Simulation summary

compound; symmetry; method; result
Al₄S₄TeSe; Cm; r2SCAN+D3(BJ); "density 3.270 g/cm³; mean distance to the nearest neighbour 2.315 Å; lattice constant b 3.612 Å; lattice constant c 6.060 Å; β of the conventional cell 94.19 °; mean distance from Se to its 4 nearest neighbours 2.694 Å"
Mo2Pd10CuAg3; Amm2; r²SCAN; "density 11.27 g/cm³; mean distance to the nearest neighbour 2.727 Å; lattice constant a 5.575 Å; lattice constant b 5.578 Å; lattice constant c 15.57 Å; mean distance from Ag to its 12 nearest neighbours 2.818 Å"
Y₄Ni₃Ga; Pmm2; GGA-PBEsol; "density 6.181 g/cm³; mean distance to the nearest neighbour 2.682 Å; lattice constant a 3.727 Å; lattice constant b 4.232 Å; lattice constant c 10.24 Å; mean distance from Ni to its 2 nearest neighbours 2.539 Å"
Cs₄Pb₂Cl₄I₃Br; Amm2; HSE; "density 4.117 g/cm³; mean distance to the nearest neighbour 3.212 Å; lattice constant a 8.078 Å; lattice constant b 8.079 Å; lattice constant c 19.14 Å; mean distance from Br to its nearest neighbour 2.975 Å"
CsK₂InBr₄; I4/mmm; HSE; "density 3.287 g/cm³; mean distance to the nearest neighbour 3.368 Å; lattice constant a 6.900 Å; lattice constant c 13.70 Å; mean distance from K to its 6 nearest neighbours 3.444 Å; mean distance from Cs to its 6 nearest neighbours 3.494 Å"
CsRb₃Cd₄O₂Se₄; P1; HSE; "density 4.938 g/cm³; mean distance to the nearest neighbour 2.545 Å; lattice constant a 7.015 Å; lattice constant b 7.646 Å; lattice constant c 8.674 Å; mean distance from Cs to its 2 nearest neighbours 3.152 Å"
Cd3Zn2Te3Se2; Cm; HSE; "density 5.579 g/cm³; mean distance to the nearest neighbour 2.628 Å; lattice constant a 14.45 Å; lattice constant b 4.395 Å; lattice constant c 10.82 Å; β of the conventional cell 119.1 °"
In₈Bi₄Se₃S; C222; r²SCAN; "density 7.612 g/cm³; mean distance to the nearest neighbour 2.875 Å; lattice constant a 8.578 Å; lattice constant b 11.96 Å; lattice constant c 8.605 Å; mean distance from Se to its 6 nearest neighbours 2.983 Å"